Simulation summary

| formula | symmetry | system | functional | remark | result |
|---|---|---|---|---|---|
| monoclinic HfO2 | - | complex formed by a substitutional Nb impurity at the Hf site and an O vacancy, charge +2, spin 1/2, on the O site with 3 Hf at a mean 2.08 Å, about C1 symmetry, nucleus: Hf with 7 O at 2.04 to 2.30 Å, 3.48 Å from the atom with the most spin | HSE06 hybrid DFT | - | ∫(ρ↑ − ρ↓) dV over the atom's Voronoi cell 0.004 electrons; Ns↑ − Ns↓ in the atom's PAW sphere 0.001 electrons; d-orbital spin population in the atom's PAW sphere 0.002 electrons |
| amorphous In-Ga-Zn oxide (In:Ga:Zn = 5:1:6) | - | O atom (neighbours Zn at 1.90 Å (which has 3 O), Zn at 1.97 Å (4 O), Zn at 2.04 Å (5 O), In at 2.48 Å (5 O); 2.96 Å from the defect) at interstitial H (charge -1; as H on metal; nearest metals Zn at 1.7 Å, In at 1.9 Å, Zn at 2.2 Å, Zn at 3.3 Å and Zn at 3.3 Å) | HSE06 on r²SCAN geometries | such values missed their lab check; a learned potential made the glass; usually not the lowest form at this charge | ¹⁷O quadrupole coupling constant (C_Q) -1.81 MHz; ηQ 0.77 |
| bare Au(111) | - | ordered monolayer of the carboxylic acid C13H23F3O2 (R-COOH → RCOO* + ½ H2, R = 12,12,12-trifluorododecyl), 4.58 molecules per nm², 1 per cell | BEEF-vdW on rev-vdW-DF2 geometries | this kind of calculation missed its lab check; such changes were mostly too negative; without the herringbone reconstruction | Φ_coated − Φ_uncoated 0.90 eV |
| one Cs atom on free-standing monolayer h-BN with a six-atom hole (one ring) whose 6 rim atoms each carry one H | - | in its adsorbed configuration | r²SCAN+rVV10 | - | minimum Cs–H distance 3.39 Å |
| Ru(0001) with one hcp-bound O atom per four top-layer Ru atoms (2×2 periodicity) | - | Zn atom (in CH3Zn; bonded to C, and to 3 Ru of the surface) of reacted ZnMe2 (split into CH3Zn (on Ru) and CH3 (on Ru)), adsorbate coverage of 0.99 per nm² | r²SCAN ΔSCF on r²SCAN+rVV10 geometries | not checked against measurements; other products may be lower | core-level Zn 2p3/2 binding-energy shift (relative to Zn bonded to 2 C in gaseous ZnMe2, after adding the adsorbate-free surface's work function) -2.40 eV; initial-state part of the Zn 2p3/2 shift (relative to Zn bonded to 2 C in gaseous ZnMe2, after adding the adsorbate-free surface's work function) 0.75 eV; final-state (screening) part of the Zn 2p3/2 shift (relative to Zn bonded to 2 C in gaseous ZnMe2, after adding the adsorbate-free surface's work function) -3.15 eV |
| reaction Rh(Me-amd)(CO)2* + O* → Rh(Me-amd)(CO)* + CO2* on Rh(111) precovered with 10.2 O per nm² | - | 1.57 nm² cell, Me-amd: N,N'-dimethylacetamidinate | harmonic transition-state theory on RPBE//rev-vdW-DF2 | the barrier may be too high, as the path starts above the reactants' lowest state; the barrier may be too low, as DFT didn't follow the whole path; a lower path may have been missed; DFT didn't follow the whole path; may be too fast, as any rise to the separated fragments isn't counted | log10 k_fwd (s⁻¹ per site, unit coverages) at 200 °C 1.3; log10 k_fwd (s⁻¹ per site, unit coverages) at 300 °C 3.3; log10 k_fwd (s⁻¹ per site, unit coverages) at 400 °C 4.8 |
| ZnInGaO4 | R3m | Hf on Zn's site, ordered model, charge +2, no free-carrier scattering, 1e20 defects/cm³ | HSE06 (partly with r²SCAN force constants) + T-matrix and Boltzmann transport | the same calculation in r2SCAN missed its lab check on dopants that give free carriers; the defect's scattering is probably a little low; the real, disordered material conducts heat much less well | average phonon-defect scattering rate at 0.5 THz 0.023 ns⁻¹ |
| Al2O3/Al0.25Ga0.75N(0001) stack | - | Al atom (bonded to 3 N at 1.85 to 1.88 Å; 2.0 Å from the defect's centre; 3.4 Å into the Al0.25Ga0.75N from the interface at the Ga face (0001) of Al0.25Ga0.75N) at an N vacancy (charge +1; 4.0 Å into the Al0.25Ga0.75N from the interface at the Ga face (0001) of Al0.25Ga0.75N) in a stack | PBEsol ΔSCF on HSE06 geometries | atoms' shifts narrowly missed their lab check; one small model of the interface; the glass has partly ordered; the frozen core made Al's shifts 12% off in test molecules | Al 2p binding energy minus its average over interior sites of the Al0.25Ga0.75N without the defect 0.75 eV; initial-state part of ΔEB(Al 2p) w.r.t. the mean EB of interior sites in Al0.25Ga0.75N with the defect absent 1.10 eV; screening contribution to the Al 2p core-level shift, referenced to the average inside the Al0.25Ga0.75N without the defect -0.35 eV |
| clean monoclinic ZrO2(001) surface | - | etch step *ZrF3 + HF(g) → *ZrF3-F + H (on 1 F) (HF splitting its H-F bond; once the site has reacted with 3 HF), simulation cell of 1.07 nm² | rev-vdW-DF2//r²SCAN+rVV10 | not checked against measurements; the surface is metastable, as it has a lower form | Ea (from the adsorbed state) 0.71 eV; barrier height relative to the separated reactants 0.10 eV |
| CHCHCHCHCH adsorbed on Al-terminated NiAl(100) | - | - | r²SCAN+rVV10//rev-vdW-DF2 | the same calculation in rev-vdW-DF2 missed its lab check | E_form using CH4 gas and H2 gas as references 4.45 eV |
| the aqueous oxidation of the Si-Si bond of SiH2-Si on an edge of a ten-atom cage cut from silicon and capped with H, as on a (100) face (a cluster model of silicon) by peracetic acid with HF | - | 3 further explicit waters, etchant at 1 mol/L, its parts already together, multistep oxidation | LC-ωPBE-D3(BJ)/SMD//B3LYP-D4 | this method missed its lab check | Δ‡G at 25 °C (greatest increase from the reactants or any preceding local minimum) 142.2 kJ/mol; per-bond log10 TST rate (rate in s⁻¹) for 1 M preassociated etchant at T = 25 °C -12.1 |
| β-ZrF4(100) with one added ZrF4 unit | - | reaction Zr* + 4 F* + 2 PEt3(g) → ZrF4(PEt3)2(g) at the added Zr atom (originally bonded to 6 F), 1.54 nm² cell | rev-vdW-DF2//r²SCAN+rVV10 | not checked against measurements | overall reaction energy per atom removed -0.25 eV |
| gas-phase conversion of MoI4 to MoClI3 via protonolysis by HCl with release of HI | - | - | r²SCAN-D4//ωB97X-D3(BJ) | the same calculation in ωB97M-V missed its lab check on activation energies; part of the path wasn't followed, so the barrier may be higher | activation enthalpy at 298 K relative to the separated reactants on the triplet surface 39.3 kJ/mol |
| amorphous In-Zn oxide (In:Zn = 2:1) | - | 8 non-hydroxyl O atoms (those within 4 Å of the defect) at interstitial H (charge -1; as a hydroxyl; nearest metals Zn at 2.5 Å, Zn at 2.7 Å, In at 2.7 Å, In at 3.0 Å and In at 3.0 Å) | r2SCAN meta-GGA | not checked against measurements; a learned potential made the glass; the structure isn't a minimum in HSE06; it may ionize in a larger cell; metals trap two of the electrons, and in HSE06 such forms are almost never as stable as charge +1; includes a lasting rearrangement of the glass; without the cell's charged background, about 0.2 eV higher per unit of positive charge | mean initial-state O 1s core-level shift (CLS) in binding energy vs. the same atoms without the defect 0.17 eV |
| isolated slab with 8 metal-atom layers built from bulk P21/c Hf0.5Zr0.5O2 in the (110) orientation | - | alternating Hf and Zr planes, 1 O per surface per 38 Å² cell replaced by 2 Cl each | r²SCAN+rVV10 | not checked against measurements | mean bond length of Cl bound to 1 cation (at the face with the lower vacuum level) 2.36 Å; mean Bader charge of Cl bound to 1 cation (at the face with the lower vacuum level) -0.65 e; mean cation–Cl bond length for 2-coordinate Cl on the lower-vacuum-level side 2.62 Å; average net charge from Bader partitioning for chlorine bonded to 2 cations at the surface with the lower vacuum energy level -0.69 e; mean cation–O bond length for 3-coordinate O on the lower-vacuum-level side 2.09 Å; average net charge from Bader partitioning for oxygen bonded to 3 cations at the surface with the lower vacuum energy level -1.29 e |
| a-In–Ga–Zn–O with cation ratio In:Ga:Zn = 1:1:4 | - | Zn atom (bonded to 4 O; 3.19 Å from the defect) at an O vacancy with one H 2.9 Å away (charge -1; as H on metal; the missing O was bonded to 4 Zn; the metals nearest to the vacant site are Zn at 1.1 Å, Zn at 1.6 Å, Zn at 2.2 Å, Zn at 3.2 Å and Zn at 3.3 Å) | HSE06 on r²SCAN geometries | such values missed their lab check; a learned potential made the glass; metals trap two of the electrons, and in HSE06 such forms are almost never as stable as charge +1; includes a lasting rearrangement of the glass | ⁶⁷Zn NMR quadrupolar coupling parameter C_Q 21.8 MHz |